Q: What does PBEsol on rescaled r2SCAN geometries give for a free-standing 0.41 nm thick (11-20) film of Ru [P63/mmc] (3 atomic layers) (remark: functionals differ widely on its moments)?
A: The maximum atomic magnetic moment is 0.00 Bohr magnetons.

Q: What does DD-r2SCAN give for the point defect F_i in GaN (gallium nitride) (spin-polarized, total moment 1 μB at charge state 0 and 0 μB at charge state -1) (remark: one charge is never the lowest (negative U); such values missed their lab check)?
A: The effective phonon energy at charge 0, 0/-1 configuration coordinate is 20 meV, the relaxation energy in charge state -1, from the equilibrium geometry of charge state 0 is 2.00 eV, the Huang-Rhys parameter for charge state -1, from the relaxed geometry of charge state 0 is 48, the effective phonon energy at charge -1, 0/-1 configuration coordinate is 40 meV and the full width at half maximum of the emission band at 0 K for electron capture at charge 0 is 0.39 eV.

Q: What does PBEsol (partly with r2SCAN force constants) + T-matrix and Boltzmann transport give for the point defect As_In in ZnInGaO4 (indium gallium zinc oxide) [R3m] (ordered structure, +2 charge state, defect concentration 1×10²⁰ cm⁻³, electron-phonon scattering neglected) (remark: the same calculation in r2SCAN missed its lab check on dopants that give free carriers; the defect's scattering is probably a little low; the real, disordered material conducts heat much less well)?
A: The mean defect scattering rate of 0.5 THz phonons is 0.021 ns⁻¹, the mean defect scattering rate of 1 THz phonons is 0.28 ns⁻¹, the mean defect scattering rate of 1.5 THz phonons is 1.4 ns⁻¹, the mean defect scattering rate of 2 THz phonons is 5.5 ns⁻¹, the mean defect scattering rate of 3 THz phonons is 43 ns⁻¹ and the mean defect scattering rate of 4 THz phonons is 82 ns⁻¹.

Q: What does rev-vdW-DF2 give for the elementary step AlBr3* + * → AlBr2* + Br* on Mo(111) (remark: this method missed its lab check)?
A: The forward barrier E_a,fwd, referenced to the adsorbed reactant is 0.18 eV and the E_TS − E(gas-phase reactant) is -4.01 eV.

Q: What does scalar-relativistic Hartree-Fock give for an isolated Se⁰–Rb⁰ atom pair (most stable electronic state found, E = 0 for the dissociated atoms) (remark: not checked against measurements)?
A: The energy relative to the separated atoms at R = 0.3 Å is 8088.6 eV, the energy relative to the separated atoms at R = 0.35 Å is 5472.0 eV, the energy relative to the separated atoms at R = 0.4 Å is 3806.8 eV, the energy relative to the separated atoms at R = 0.45 Å is 2719.3 eV, the energy relative to the separated atoms at R = 0.5 Å is 2013.4 eV and the energy relative to the separated atoms at R = 0.6 Å is 1121.0 eV.

Task: estimate the transition-state theory on r2SCAN+rVV10 (no better than guessing on published processes) result for the initial uptake of isopropoxodimethylaluminium after the inhibitor acetic acid (100 Pa; a layer with a one-molecule gap in each cell wherever it stays) on bare Ru(0001) as against amorphous Al2O3 with 7.2 × 10¹⁴ OH/cm² (precursor partial pressure 10 Pa) (remark: this method missed its lab check on sticking probabilities; first steps on ideal surfaces, not a film's selectivity; one patch of a glass that a learned potential made; the limits are for a further step that takes 1 s or no time; the slab has a lower form; this approach missed its lab check on selectivity; uptake on Al2O3 may be too low; uptake on Ru(0001) may be too low).
Answer: lower estimate of log10 of the relative uptake rate, Ru(0001) vs. Al2O3, at T = 150 °C 0.0, lower estimate of log10 of the relative uptake rate, Ru(0001) vs. Al2O3, at T = 350 °C 4.0, upper end of the range of log10(rate on Ru(0001) / rate on Al2O3) for uptake at 150 °C 7.1 and upper end of the range of log10(rate on Ru(0001) / rate on Al2O3) for uptake at 350 °C 6.2

Task: estimate the CCSD(T)//PBE0-D3(BJ) result for the gas-phase reaction GaCpCl2 → GaCpCl + Cl (remark: not checked against measurements).
Answer: reaction enthalpy for bond cleavage at 298 K 403.4 kJ mol⁻¹

Task: estimate the ωB97X-D3(BJ) result for gaseous GaMe2(vinyl)⁺ (doublet, cation of: dimethyl(vinyl)gallium).
Answer: energy of zero-point vibrations 3.045 eV

Q: What does r2SCAN+rVV10 give for wurtzite Al0.67Sc0.33N carrying Ca on the cation sublattice at 8.33% site occupancy and O on the anion sublattice at 8.33% site occupancy (unstressed, disorder represented by a single Al28Sc16Ca4N44O4 quasirandom cell)?
A: The effective coordination of Al atoms is 4.0, the average bond length of Al is 1.908 Å, the effective coordination of Sc atoms is 4.0, the average bond length of Sc is 2.080 Å, the effective coordination of Ca atoms is 4.2 and the average bond length of Ca is 2.255 Å.

Task: estimate the r2SCAN-D4//ωB97X-D3(BJ) result for the gas-phase ion-pair formation e⁻ + CH2(SiMe3)2 → CH2SiMe3⁻ + SiMe3⁺ + e⁻ (parent molecule: bis(trimethylsilyl)methane) (remark: not checked against measurements).
Answer: thermochemical reaction threshold ΔE(0 K) 9.22 eV

Q: What does B2GP-PLYP-D3(BJ)//ωB97X-D3(BJ) give for the F-loss channel forming WF3Cl⁻ in DEA to gaseous WF4Cl (remark: not checked against measurements)?
A: The thermochemical reaction threshold ΔE(0 K) is 2.52 eV.

Task: estimate the unimolecular rate theory on ωB97M(2)//PBE0-D3(BJ) result for gaseous AlHI2 (10 Pa in 100 Pa of N2) (remark: the same calculation in ωB97M-V missed its lab check on main-group rates).
Answer: log10 k_uni (k_uni in s⁻¹, summed over all one-step decomposition channels) at 100 °C -23.0, log10 k_uni (k_uni in s⁻¹, summed over all one-step decomposition channels) at 200 °C -15.7, log10 k_uni (k_uni in s⁻¹, summed over all one-step decomposition channels) at 300 °C -11.1, log10 k_uni (k_uni in s⁻¹, summed over all one-step decomposition channels) at 400 °C -7.8 and T at which k_uni,tot = 0.01 s⁻¹ (one-step decomposition) 720 °C

Task: estimate the r2SCAN result for an O atom (bonded to 1 In and 2 Ga; 3.00 Å from the defect) at an O vacancy (charge +2; the missing O was bonded to 1 In, 1 Ga and 1 Zn; nearest metals In at 2.8 Å, Zn at 2.9 Å, Ga at 3.1 Å, In at 3.3 Å and Ga at 3.5 Å) in non-crystalline In–Ga–Zn oxide with [In]:[Ga]:[Zn] = 2:3:1 (remark: such values missed their lab check; a learned potential made the glass; includes a lasting rearrangement of the glass).
Answer: ¹⁷O QCC (C_Q) 6.39 MHz and quadrupolar asymmetry 0.38

Q: What does transition-state theory on HSE06-D3(BJ)//r2SCAN+rVV10 give for Si2Cl6 adsorbed on methylated amorphous SiO2 (a model of SiOCH), with 2.8 Si-CH3 and 1.4 OH per nm² (1.45 nm² cell) (remark: not checked against measurements; one patch of a glass that a learned potential made; the slab may have a lower form)?
A: The E_a(molecular desorption, 250 °C) in the Arrhenius rate law is 0.60 eV, the log10 of the molecular desorption rate constant in s⁻¹ at 150 °C is 9.6, the log10 of the molecular desorption rate constant in s⁻¹ at 250 °C is 11.0, the log10 of the molecular desorption rate constant in s⁻¹ at 350 °C is 11.9 and the log10 of the molecular desorption rate constant in s⁻¹ at 450 °C is 12.6.

Q: What does rev-vdW-DF2 give for TiI2* + H* → TiI* + HI* on γ-TiAl(110) (Al termination) (remark: this method puts whole depositions too far uphill)?
A: The reaction energy with each species adsorbed separately is 2.36 eV.

Task: estimate the HSE06 result for a near-interfacial (V_O + 2 F) defect in the a-Al2O3/bixbyite In2O3(001) heterostructure (site in bixbyite In2O3, depth 7.3 Å, origin at interface 1) (remark: one site in one model; shallow levels aren't counted).
Answer: equilibrium charge state at any Fermi energy within the band gap of bixbyite-phase In2O3 0.00 e

Task: estimate the ωB97M-V//ωB97X-D3(BJ) result for the gas-phase dissociative electron attachment e⁻ + GeH3Et → GeH2Et + H⁻ (remark: not checked against measurements).
Answer: thermochemical reaction threshold ΔE(0 K) 2.80 eV

Task: estimate the transition-state theory on r2SCAN+rVV10 (no better than guessing on published processes) result for the initial uptake of (1,3-cyclohexadiene)(p-cymene)ruthenium with no inhibitor on amorphous WO3 slab model of tungsten native oxide with 4.1 OH/nm² relative to an amorphous SiO2 slab with 4.1 OH/nm² (precursor partial pressure 10 Pa) (remark: this method missed its lab check on sticking probabilities; first steps on ideal surfaces, not a film's selectivity; one patch of a glass that a learned potential made; the limits are for a further step that takes 1 s or no time; the slab has a lower form; this approach missed its lab check on selectivity; uptake on SiO2 may be too low; uptake on oxidised W may be too low).
Answer: lower limit of the base-10 logarithm of the rate of uptake on oxidised W relative to that on SiO2 at 150 °C -12.5, lower limit of the base-10 logarithm of the rate of uptake on oxidised W relative to that on SiO2 at 250 °C -9.7, lower limit of the base-10 logarithm of the rate of uptake on oxidised W relative to that on SiO2 at 350 °C -8.0, upper limit of log10 of the uptake rate on oxidised W over that on SiO2 at 150 °C -1.6, upper limit of log10 of the uptake rate on oxidised W over that on SiO2 at 250 °C 1.6 and upper limit of log10 of the uptake rate on oxidised W over that on SiO2 at 350 °C 3.7

Task: estimate the HSE06-D3(BJ)//r2SCAN+rVV10 result for the reaction O-H* + MoOCl4 → O-MoOCl3* + HCl on OH/4H-SiC(0001) (one OH on every first-layer Si) (lateral cell area: 0.98 nm²) (remark: r2SCAN+rVV10 missed its lab check on barriers; a higher saddle may lie on the way; an electron probably moves on adsorption; its electronic state is in doubt; on the hexagonally stacked one of this polytype's two terraces).
Answer: activation energy from the adsorbed state 1.18 eV

Task: estimate the binary-encounter-Bethe (BEB) theory on Hartree-Fock orbitals with an ωB97M-V threshold result for gaseous ZrEtCl2 (name: dichloro(ethyl)zirconium) (remark: not checked against measurements; Hartree-Fock's electronic state may differ from DFT's).
Answer: total electron impact ionisation cross-section at 50 eV 15.4 Å², total electron impact ionisation cross-section at 70 eV 16.1 Å², total electron impact ionisation cross-section at 100 eV 15.5 Å², total electron impact ionisation cross-section at 200 eV 12.1 Å², total electron impact ionisation cross-section at 500 eV 7.00 Å² and total electron impact ionisation cross-section at 1000 eV 4.22 Å²

Q: What does rev-vdW-DF2//r2SCAN+rVV10 give for the etch step F2(g) → F (on the site's neighbour Ge) + F (on the site's neighbour Ge), with the surface's Ge-Ge parted (the first reaction of F2 near the Si-Ge back bond of (*Ge)(*GeH)(*Si)SiH) on hydrogen-passivated Si0.5Ge0.5(100)-2×1 surface with a single H bonded to every dimer atom (at a site with one Si that starts bonded to H at 1.49, Si at 2.36, Ge at 2.40 and Ge at 2.45 Å, 1.22 nm² cell) (remark: not checked against measurements; one random arrangement of the alloy)?
A: The relative energy of the product (separated reactants = 0) is -4.31 eV.

Task: estimate the PBE0-D3(BJ)//ωB97X-D3(BJ) result for the gas-phase dissociation GeH2(OMe2) → GeH2 + Me2O (remark: not checked against measurements).
Answer: bond cleavage energy at 0 K 0.69 eV

Q: What does ωB97X-D3(BJ) give for gaseous SbFCl (name: chlorofluoroantimony)?
A: The harmonic frequency ω_1 (of 3 modes, lowest first) is 170 cm⁻¹, the harmonic frequency ω_2 (of 3 modes, lowest first) is 392 cm⁻¹ and the harmonic frequency ω_3 (of 3 modes, lowest first) is 628 cm⁻¹.

Task: estimate the transition-state theory on ωB97M-V//r2SCAN+rVV10 result for the reaction OH* + iPrOH → OiPr* + H2O (iPrOH = isopropanol) on a-HfO2 (6.7 OH/nm²) (surface cell area 1.19 nm², p = 10 Pa) (remark: r2SCAN+rVV10 missed its lab check on sticking probabilities; one patch of a glass that a learned potential made).
Answer: Arrhenius E_a of the reaction from the adsorbed state at 250 °C 0.60 eV, log10(k/s⁻¹) from the adsorbed state at 250 °C 7.0, log10(k_−1/s⁻¹) for the reverse step at 250 °C 8.9 and log10 of the probability of reaction per gas-surface collision at 250 °C -0.5

Q: What does ωB97M-V//ωB97X-D3(BJ) give for the gas-phase dissociative electron attachment e⁻ + TiCl(OH) → Ti(OH) + Cl⁻ (remark: not checked against measurements; a ground state's spin is unsure)?
A: The thermochemical reaction threshold ΔE(0 K) is 1.61 eV.

Q: What does CCSD(T)//ωB97X-D3(BJ) give for the gas-phase dissociative ionization e⁻ + InH(NEt2) → In(NEt2) + H⁺ + 2 e⁻ (remark: not checked against measurements)?
A: The thermochemical reaction threshold ΔE(0 K) is 14.59 eV.

Task: estimate the ωB97M-V/SMD//B3LYP-D4 result for oxidation by aqueous H2O2 of the Ge–H bond in SiGe modeled as a Ge(SiH3)3–H cluster (etchant conc. 1 M, single-step oxidation, 3 added explicit H₂O) (remark: this method missed its lab check; B3LYP-D4 and ωB97M-V disagree, so the saddle may be misplaced; probably too high, as this functional overestimates saddles with a long O-O bond; ωB97M-V's barriers for Ge and SiGe are far above those from measured etch rates).
Answer: Δ‡G at 25 °C (greatest increase from the reactants or any preceding local minimum) 161.7 kJ mol⁻¹, log₁₀(k_TST/s⁻¹) per bond (25 °C, [etchant] = 1 M) -15.5 and log10 of the bimolecular Eyring rate constant per bond (L mol⁻¹ s⁻¹, 25 °C, dilute limit) -15.5

Task: estimate the HSE06 on r2SCAN geometries result for an O atom (neighbours Zn at 1.83 Å (which has 2 O), Zn at 1.92 Å (4 O), Zn at 2.00 Å (4 O), Zn at 2.48 Å (4 O); 4.19 Å from the defect) at an O vacancy holding one H (charge 0; as H on metal; the missing O was bonded to 2 Ga and 1 Zn; nearest metals Ga at 1.8 Å, Zn at 2.0 Å, Ga at 2.4 Å, Zn at 2.5 Å and Zn at 3.1 Å) in non-crystalline In–Ga–Zn oxide with [In]:[Ga]:[Zn] = 1:3:6 (remark: not checked against measurements; a learned potential made the glass; it may ionize in a larger cell; this form is never the stable one in HSE06).
Answer: isotropic ¹⁷O hyperfine constant a_iso -53.5 MHz, principal ¹⁷O HFCC (smallest in magnitude) -42.7 MHz, intermediate-magnitude principal component of the oxygen-17 hyperfine interaction -43.2 MHz and oxygen-17 principal hyperfine parameter A of largest magnitude -74.6 MHz

Q: What does PBEsol give for the point defect Al_i in InP (indium phosphide) (defect charge of +3)?
A: The d(Al–P) for the 4 closest P atoms is 2.45 Å, the Al–P bond-stretching force constant (4 nearest P neighbours) is 3.3 eV/Å², the d(Al–In) for the 6 closest In atoms is 3.15 Å and the Al–In bond-stretching force constant (6 nearest In neighbours) is 1.9 eV/Å².

Task: estimate the r2SCAN result for the tetragonal (P42/nmc) phase of Hf0.5Zr0.5O2 doped with Mn on 3.12% of cation sites, with 1.56% of the O sites vacant for charge compensation (unstressed, disorder represented by a single Zr16Hf15MnO63 quasirandom cell) (remark: not checked against measurements).
Answer: min(a_pc, b_pc, c_pc) 5.081 Å, intermediate pseudocubic lattice parameter 5.081 Å and largest pseudocubic lattice parameter 5.203 Å

Task: estimate the harmonic transition-state theory on rev-vdW-DF2 result for the reaction Cu(acac)* → Cu* + acac* on Al-terminated θ-CuAl2(001) (acac: acetylacetonate) (remark: this method missed its lab check on barriers; the surface itself rearranges; the saddle has no imaginary mode on a rigid slab).
Answer: log10(k_1/s⁻¹), forward step, T = 200 °C 10.2, log10(k_1/s⁻¹), forward step, T = 300 °C 10.6, log10(k_1/s⁻¹), forward step, T = 400 °C 11.0 and log10 of the reverse rate constant in s⁻¹ at 300 °C, per site at unit coverages 8.3

Task: estimate the PBE0-D3(BJ)//ωB97X-D3(BJ) result for gaseous CHI (name: iodomethylene) (remark: a ground state's spin is unsure).
Answer: vertical ionisation energy (VIE) 8.95 eV and IE_ad 8.47 eV